DFT results

triclinic NbTa3Hf2C6 [P-1], neutral antisite tantalum on the hafnium sublattice, calculated in a cell of 24 atoms | PBEsol+DMFT | largest lasting moment of a d shell in the paramagnet 0.075 μB | largest instantaneous moment of a d shell 1.658 μB
triclinic Sn3Ti2Se10 [P-1], substitutional bismuth on the selenium site (site 2 of 5), 1 of 20 replaced | MS-PBEl | density of states within about 0.4 eV of the Fermi level 0.239 states/eV per atom